First-principles data

crystal & space group & method & percent change in lattice parameter a per 1% change in volume & % change in c per 1% change in cell volume \\
\hline
C4 Nb1 Zr3 & R-3m, No. 166 & r²SCAN & 0.34 & 0.33 \\